DFT results

first intermediate in the aqueous cleavage of the Ti-N bond of TiF3-NH2 (a cluster model of the oxidised surface of a nitride of Ti) by H3PO4, 3 further explicit waters, etchant at 1 mol/L, a path on which the metal first binds the new group; at this point: with the bond whole and a new group other than water on the metal by B3LYP-D4/C-PCM => Ti–N distance to the leaving group 2.185 Å
gas-phase protolysis Ti(N(CH3)2)2Cl2 + HCl → Ti(N(CH3)2)Cl3 + HN(CH3)2 by ωB97X-D3(BJ) => reacting Ti-N bond length in reactant 1 1.84 Å, Ti-N Mayer BO (reacting bond, reactant 1) 1.15, Ti Hirshfeld charge (first reactant) 0.45 e, internuclear distance of the reacting H–Cl bond in the second reactant 1.28 Å, second-reactant Mayer bond order for the H–Cl bond that undergoes reaction 0.99